Calculated properties

rutile TiO2 (P42/mnm), As on O's site, in the growth that favours it most, with chemical potentials relative to the elements of 0 eV for As and -3.71 eV for O / r2SCAN with HSE06 band edges (remark: an unsure finite-size correction; not checked against measurements) / formation energy (charge +5, Fermi level at VBM): -10.87 eV
a-In–Ga–Zn–O with cation ratio In:Ga:Zn = 1:3:6, O atom (neighbours Ga at 1.79 Å (which has 4 O), Zn at 1.89 Å (4 O), Zn at 1.92 Å (3 O); 2.54 Å from the defect) at interstitial H (charge -1; as H on metal; nearest metals Zn at 1.7 Å, Zn at 1.7 Å, Ga at 2.6 Å, Zn at 2.7 Å and Ga at 3.0 Å) / r2SCAN (remark: not checked against measurements; a learned potential made the glass; usually not the lowest form at this charge; without the cell's charged background, about 0.2 eV higher per unit of positive charge; with the core hole its sign may differ) / initial-state O 1s core-level binding energy shift relative to the O average in the defect-free film: -0.33 eV / change in the atom's initial-state O 1s binding energy on introducing the defect: -0.39 eV
Au (Fm-3m, No. 225), freestanding nanowire (growth direction [100], diameter 1.07 nm), 21 atoms per repeat, 300 K, current along the wire / PBEsol + non-self-consistent spin-orbit coupling on rescaled r2SCAN geometries (remark: not checked against measurements) / ballistic conductance at E − EF = -0.2 eV: 9.87 G₀ / ballistic conductance at E − EF = -0.1 eV: 9.69 G₀ / ballistic conductance at E − EF = +0.1 eV: 8.52 G₀ / ballistic conductance at E − EF = +0.2 eV: 10.1 G₀
H-transfer step from adsorbed CH2CHCHCH2 to the Ru(10-11) surface, CH2CHCHCH2* → CH2CHCHCH* + H* / harmonic transition-state theory on rev-vdW-DF2 (remark: this method missed its lab check on barriers) / base-10 logarithm of the forward reaction rate constant in s⁻¹ at 200 °C: 10.9 / base-10 logarithm of the forward reaction rate constant in s⁻¹ at 300 °C: 11.4 / base-10 logarithm of the forward reaction rate constant in s⁻¹ at 400 °C: 11.6 / log10 of the site-normalized backward rate constant in s⁻¹ at unit coverages, 300 °C: 7.4 / log10 of the reactive sticking coefficient at 300 °C: 0.0
gas-phase reaction RuO4 + Si(CH3)(OSiH3)3 → RuO3(OSi(OSiH3)3)(CH3), second reactant: a molecular model of a methyl; surface modeled: a low-k organosilicate / ωB97X-D3(BJ) (remark: a species has a lower, rearranged form) / Hirshfeld charge of the ruthenium atom in the product: 0.98 e / product Hirshfeld net charge on the reaction-site Si: 0.57 e
gas-phase oxidative-addition pathway from PtCl2(CO) + N2H4 to Pt(NH2)2Cl2(CO) / PBE0-D3(BJ)//ωB97X-D3(BJ) (remark: the same calculation in ωB97M-V missed its lab check on transition metals' reaction enthalpies) / enthalpy change from reactants to products at 298 K: -25.6 kJ mol⁻¹
threefold-coordinated Ga atom with one dangling bond and three N neighbours, near the interface between SiO2 and the polar faces of Al0.25Ga0.75N, 0.6 Å into the Al0.25Ga0.75N from interface 1, the metal face, (0001), of Al0.25Ga0.75N against SiO2, total charge +1, reaction: Ga-H + H on an anion → bare Ga + H2 / r2SCAN (remark: one path at one site in one model; the reactants have a lower arrangement; only H's modes are counted, with one too many at the saddle; not checked against measurements) / ZPE correction to the forward barrier (H): -0.110 eV / ΔE_ZPE‡ (forward, D): -0.078 eV / zero-point energy correction to the reverse barrier for hydrogen: -0.012 eV / ZPE(transition state) − ZPE(final state) for deuterium: -0.008 eV / ZPE correction to the reaction energy (H): -0.098 eV / zero-point energy contribution to ΔE of reaction, with deuterium: -0.070 eV
clean tungsten (110) surface, reaction HfCp(NMe2)3 → Hf(C5H5)(NMe2)2* + NMe2* (HfCp(NMe2)3 = (cyclopentadienyl)tris(dimethylamido)hafnium) at a full inhibitor layer of HCOOH (bound by HCOOH → CHO2* + ½ H2; 7.4 per nm²), 1.48 nm² cell, gas at 10 Pa / transition-state theory on optB88-vdW//r2SCAN+rVV10 (remark: not checked against measurements; from a constrained structure, not a true saddle; the final products' energy is unknown; the inhibitors move aside, over an unknown barrier; with estimated vibrations) / log10 of the site-normalized net reaction rate in s⁻¹ at 150 °C, with competing channels neglected: -52.5 / log10 of the site-normalized net reaction rate in s⁻¹ at 250 °C, with competing channels neglected: -43.8 / log10 of the site-normalized net reaction rate in s⁻¹ at 350 °C, with competing channels neglected: -37.9
the reaction AlH(CH3)Cl* → AlH(CH3)* + Cl* on Al-terminated γ-TiAl(110) / harmonic transition-state theory on rev-vdW-DF2 (remark: this method missed its lab check on barriers) / base-10 logarithm of the forward reaction rate constant in s⁻¹ at 200 °C: 10.5 / base-10 logarithm of the forward reaction rate constant in s⁻¹ at 300 °C: 10.9 / base-10 logarithm of the forward reaction rate constant in s⁻¹ at 400 °C: 11.2 / log10 of the site-normalized backward rate constant in s⁻¹ at unit coverages, 300 °C: 12.1 / log10 of the reactive sticking coefficient at 300 °C: 0.0
heavily indium-doped 3C-SiC (F-43m, doping concentration 1.8×10²¹ cm⁻³, 3.7% C-site substitution), periodic array of neutral dopants, at the undoped r2SCAN lattice, no spin-orbit coupling / TASK on r2SCAN geometries (remark: not checked against measurements) / total magnetic moment per dopant: 0.66 Bohr magnetons / In local moment: 0.17 Bohr magnetons / moment carried by the atoms neighbouring indium: 0.13 Bohr magnetons
structure with 2 atomic layers of rocksalt TiN (001) sandwiched between hcp ruthenium (0001) leads, listed from the bottom up, matched at 16:11:16 surface cells, strained by up to 2.1%, each crystal's close-packed rows turned from the last one's by 4° then 4° / r2SCAN (remark: an idealized interface) / net Bader charge of the lower Ru normalized to interface area: -1.5 e/nm² / net Bader charge of the TiN normalised by interface area: 3.0 e/nm² / top Ru net Bader charge per unit interface area: -1.5 e/nm²
bixbyite In2O3 (Ia-3, No. 206), P_O, net spin 1 μB at charge +4 and 0 μB at charge +3 / HSE06 (remark: it has rearranged away from the named sites; one charge is never the lowest (negative U); the host also self-traps holes; such energies were too low in their lab check) / vertical PL energy, valence band hole captured by the defect at q = +3: 0.28 eV / E_abs for hole photoemission to the valence band from q = +4 (vertical): 2.17 eV
gas-phase reaction Al(iPr-amd)Cl2 → Al(CH3)Cl2 + CH3CH(CH3)NC(CH3)NCHCH3, iPr-amd: N,N'-diisopropylacetamidinate / RPBE//PBE0-D3(BJ) (remark: not checked against measurements) / molar enthalpy of reaction at 298 K: 205.5 kJ mol⁻¹
amorphous InGaZnO4 of low density (4.75 g/cm³), O atom (bonded to 1 In, 1 Ga and 2 Zn at 1.84 to 2.30 Å), defect-free, quenched sample 3 / r2SCAN with semicore states (remark: such values missed their lab check; a learned potential made the glass; the sign means little, as η is near 1) / C_Q(¹⁷O): -1.57 MHz
atomic nitrogen incorporated interstitially just below the (111)-oriented Ir surface, the most weakly bound atom of an adsorbed layer of 5.2 N atoms/nm² (3 per cell), with the others left on the surface, most stable site 2.15 to 4.3 Å deep / rev-vdW-DF2 / largest atomic displacement in the host lattice caused by all the cell's nitrogen atoms together: 0.46 Å / E_strain of the host lattice (whole cell, due to all N atoms): 2.15 eV
B-Ta2O5 (C2/c), Ag on Ta's site / r2SCAN with HSE06 band edges (remark: not converged with the cell's size; a lower state may be missing; less sure for a partly filled d or f shell; the carriers may be the host's own; a charge may not be stable; the host's gap is unsure) / (4+/3+) defect level above the top of the valence band: 0.52 eV / (4+/3+) defect level below the bottom of the conduction band: 4.22 eV
Pt(CH3)(CO)2(ads) on PtSi(011) (b < a < c setting) with outermost Si layer / rev-vdW-DF2 (remark: this method missed its lab check) / energy of formation from Pt(s), CH4(g), H2O(g) and H2(g): 4.08 eV
gaseous IrH(PF3)2, name: hydridobis(trifluorophosphine)iridium / ωB97X-D3(BJ) / ZPE: 0.806 eV
amorphous HfO2 film on amorphous InGaZn4O7, Hf atom (bonded to 5 O at 2.02 to 2.42 Å and 1 N at 2.16 Å; bonded to the added N; 0.3 Å into the amorphous HfO2 from the interface) at an O vacancy with added NH (charge 0; 1.2 Å into the amorphous InGaZn4O7 from the interface) in a stack / HSE06 ΔSCF (remark: atoms' shifts narrowly missed their lab check; one small model of the interface; the frozen core made Hf's shifts 21% too large in test molecules) / defect-induced shift in the Hf 4f binding energy of the same atom: -0.10 eV
Σ11(441)/(-2-25)[1-10] asymmetric tilt GB in fcc Rh / r2SCAN (remark: this method missed its lab check; a lower structure may exist; may depend on the cell's size) / GB energy: 1.182 J/m² / excess volume per unit area: 0.22 Å
TaN (P-6m2), WC-type structure, in biaxial tension in (0001), equal strains in the plane, free along its normal / r2SCAN / elastic strain energy per atom under a biaxial strain of 12%: 614.5 meV/atom / elastic strain energy per atom under a biaxial strain of 14%: 798.1 meV/atom
tetragonal (P42/nmc) ZrO2 with La on 6.25% of the cation sites and compensating vacancies on 1.56% of the O sites, clamped to the polar phase's (111) plane at 0% biaxial strain, in its own lowest orientation, one quasi-random Zr30La2O63 cell / LDA (remark: not checked against measurements) / average ion-clamped dielectric constant ε∞: 5.52
gas-phase reaction AuCl(NMe3) → AuCl + NMe3 / a collision-limit estimate on CCSD(T)//PBE0-D3(BJ) (remark: not checked against measurements) / log10 of an upper bound on the high-pressure rate constant in s⁻¹ at 200 °C: -5.4 / log10 of an upper bound on the high-pressure rate constant in s⁻¹ at 300 °C: -1.3 / log10 of an upper bound on the high-pressure rate constant in s⁻¹ at 400 °C: 1.6
Si3N4, struck N lattice atom, β-Si3N4 structure, off the threefold axes, bonded to 3 Si, 182-atom cell at 0 K, kicked about 3° off [-1010], 55° from pointing at a bonded neighbour, on a line that passes 0.5 Å from the N atom 4.1 Å ahead, one trajectory after a recoil of 17.2 eV / HSE06 on r2SCAN geometries (remark: not checked against measurements) / stored energy E_stored of the displacement damage after structural relaxation: 10.40 eV